Computed values

GGA-PBEsol gives Zn2Sr (No. 74) a magnetic moment per atom of 0.00 μB per atom. r²SCAN+rVV10 gives Ta2SrN4 (No. 13) a calculated E_gap of 1.66 eV. HSE gives YTlGe2O7 (No. 5) a ΔE_f of -1.96 eV/atom. r²SCAN gives SnTl2CuRh2 (No. 65) a ΔE_f of -0.10 eV/atom. HSE gives KNbS2 (P63/mmc) a ΔE_f of -1.33 eV/atom. HSE gives UHgO3 (No. 221) a calculated E_gap of 0.00 eV. DFT-LDA gives hexagonal RhB a TDDFT reflectance at 58.4 nm of 20.6 %, a TDDFT reflectance at 30.4 nm of 1.97 %, an absorption length at 58.4 nm (TDDFT) of 6.0 nm and an absorption length at 30.4 nm (TDDFT) of 12.8 nm. r²SCAN gives NaAcO2 (R-3m) a density ρ of 6.67 g cm⁻³, an energy relative to the most stable decomposition products of 73 meV atom⁻¹ and an E_coh of 5.30 eV/atom. r²SCAN+rVV10 with independent particles and HSE06's gap gives Ca2AgPCl2 (P63/mmc) an independent-particle electronic dielectric constant of 5.68, a polarization anisotropy of the absorption onset of 1.75 eV, a maximum theoretical power conversion efficiency (PCE) of a solar absorber layer 500 nm thick of 28.7 % and an optical absorption coefficient α at 589 nm of 6.65 per μm. rev-vdW-DF2 predicts that MgPbSe2 (No. 166) has a magnetic moment per atom of 0.00 μB per atom. r²SCAN+rVV10 gives rhombohedral CsGeI3 (remark: without LO-TO splitting) a top zone-centre optical mode of 134 cm^-1. r²SCAN+rVV10 predicts that TlKCl2 (No. 123) has a ΔE_f of -1.73 eV/atom. r²SCAN gives Ta3Li4Na5S12 (No. 121) a ΔE_f of -1.34 eV/atom. r²SCAN predicts that NaZnP (F-43m) has a calculated E_gap of 1.08 eV. r²SCAN predicts that Hg2CaNa (No. 225) has a ΔE_f of -0.40 eV/atom. r²SCAN+D4 predicts that Nb4Te3O16 (No. 4) has a density ρ of 5.28 g cm⁻³.